DFT results

## H–Si(100)(2×1) with one Si–H bond per dimer atom, O atom (in C2H4O2; bonded to C, and to Si of the surface) of reacted acetic acid (inserted into a surface Si-Si bond), adsorbed at a surface density of 0.85 × 10¹⁴ per cm²
r2SCAN+rVV10 results
remark: other products may be lower
length of the O–C bond: 1.41 Å
O–Si bond length to the surface: 1.66 Å
vertical position with respect to the top non-H surface atom prior to adsorption: 1.2 Å

## Pt vacancy in a stack of monoclinic HfO2(010) between Pt(111) electrodes, interface 1, first electrode layer from the oxide, 1 oxygen and 9 platinum neighbours, N = 9.4×10¹³ cm⁻²
r²SCAN results
remark: one site in one model; only its sign was checked against measurements
electron Schottky barrier shift (positive if the effective work function rises): 0.06 eV

## single N2 molecule in an interstitial position in amorphous 1:5 In-Ga oxide, vs. gas-phase N2, Fermi level set to the CB edge, site by a void, relaxed structure for q = 0: N2 molecule, zero metal coordination on each N
HISS results
remark: a learned potential made the glass; not checked against measurements; without dispersion; one site in one model
E_form, charge state 0: 1.31 eV

## amorphous InGaZnO4 (cooled at 3 K/ps), In atom (bonded to 6 O; 2.83 Å from the defect) at interstitial H (charge +1; as a hydroxyl; nearest metals Ga at 2.3 Å, Ga at 2.6 Å, In at 2.8 Å, In at 3.1 Å and In at 3.1 Å)
r²SCAN results
remark: such values missed their lab check, which had only other elements; a learned potential made the glass
¹¹⁵In nuclear quadrupole coupling constant (C_Q): -273 MHz
quadrupole asymmetry parameter η: 0.42